At the r2SCAN meta-GGA level, Rh2AsSb(001) surface [P21/c] (14.4 Å film) shows a surface formation energy of 1.4 J m⁻².
At the v2-sregTM level, PdAuAg4(100) surface [C2/m] (17.0 Å film) shows a WF of 4.3 eV.
According to r2SCAN meta-GGA, the (11-20) surface of KCd2Zn2As3 [R-3m] (4.2 Å film) has an E_vac − E_CBM of 2.6 eV.
According to r²SCAN+rVV10, LiMgN(110) surface [F-43m] (3.5 Å film) has an E_vac − E_VBM of 3.5 eV.
According to BEEF-vdW, Pt5Ni3Ge7Si [Pm] has a density of states within about 0.4 eV of the Fermi energy of 0.319 states/eV per atom.
At the SevenNet-l3i5 (machine-learned potential) level, the neutral P vacancy (site 2 of 8) in GaAl7P8 [P3m1] (48-atom cell, from the pure elements) shows a defect formation enthalpy ΔHf of 3.7 eV.
At the r2SCAN meta-GGA level, Ag2Cu5 [R-3m] shows an a-axis length of 2.688 angstrom, a c of 44.63 angstrom, a density of 9.514 g cm⁻³, a mean NN distance of 2.554 angstrom and a minimum nearest-neighbour distance of 2.500 angstrom.
According to DFT (PBEsol), the (010) surface of HfTiSiGe [P21/m] (7.4 Å film) has a surface formation energy of 1.9 J m⁻².
According to DFT (PBEsol), Sc4InBiN2(11-20) surface [P-6m2] (4.9 Å film) has a WF of 3.5 eV.
According to DFT (PBEsol), a neutral B interstitial defect in Ti3Al [I4/mmm] (36-atom cell) has a density of states within about 0.4 eV of the Fermi energy of 1.045 states/eV per atom.
According to SevenNet-l3i5 (machine-learned potential), Cd4FeOTe4 [I-4] has an elastic stiffness constant C44 of 15.12 GPa, a Γ-point frequency of the computational cell's topmost phonon branch of 319.3 cm-1, a ν_VRH of 0.367, a polycrystalline longitudinal sound velocity of 2.918 km s⁻¹, a vt (polycrystal) of 1.339 km s⁻¹ and a Debye temperature from elastic constants of 144.5 K.
According to r2SCAN meta-GGA, a (100) film of Fe2CoPdNi2 (about 11 Å thick (on the ordered crystal's own axes), with Ir for the outermost Ni) has a WF of 4.7 eV.
According to r2SCAN meta-GGA, BaCa2Br6(11-20) surface [P-31m] (14.7 Å film) has an E_vac − E_CBM of 2.2 eV.
According to DFT (PBEsol), the (010) surface of RhCu5 [C2/m] (3.6 Å film) has a density of states within about 0.2 eV of the Fermi energy of 0.668 states/eV per atom.
At the BEEF-vdW level, SnGeSe2 [Cm] shows a calculated maximum gap around the Fermi energy of 0.311 eV and a calculated gap between the highest occupied and lowest unoccupied levels of 0.311 eV.
At the r2SCAN meta-GGA level, the (100) surface of Ni2HfGe2 [P4/nmm] (3.8 Å film) shows a WF of 4.5 eV.
At the DFT (PBEsol) level, the (11-20) surface of Cd2HgS3 [P3m1] (4.1 Å film) shows an E_vac − E_CBM of 4.0 eV.
According to rev-vdW-DF2, Au on the Ag site in Ca3Ag3As2Sb [P31m] (1 in 18) has a substitutional energy of -0.2 eV.
According to r²SCAN+rVV10, FeCoNi2(11-20) surface [P-3m1] (6.2 Å film) has a density of states within about 0.2 eV of the Fermi energy of 0.826 states/eV per atom, a spin polarization near the Fermi level of -70.18 % and a maximum spin magnetic moment on a single atom of 3.288 Bohr magnetons.
At the PET-MAD-S 1.6 (machine-learned potential) level, Zr6SiSb2 [P-62m] shows a frequency of the lowest Γ-point optical mode (negative values denote imaginary frequencies) of 98.21 cm-1.
According to HSE06 hybrid DFT, N substituting for O (site 5 of 7) in BaH2SiP4O14 [P-1] (7.14% N) has an a-axis length of 4.663 angstrom, a b of 6.589 angstrom, a c of 9.192 angstrom, a mean separation between the doped site and its nearest neighbour (NN) of 1.034 angstrom and a change in average atomic volume of 0.632 %.
At the r²SCAN+D3(BJ) level, YRh2Sn [P63/mmc] shows a formation energy from the elements of -0.8 eV per atom.
At the DFT-LDA level, Ge on the Sn site in Cs2ZnSnTe4 [I-42m] (1 in 4) (remark: doubtful: it includes the strain energy of another functional's geometry) shows a substitutional energy of 0.4 eV.
According to r2SCAN meta-GGA, In on the Si site (site 2 of 2) in MgBeSi2As4 [I-4] (1 in 10) has a substitutional energy of 0.3 eV.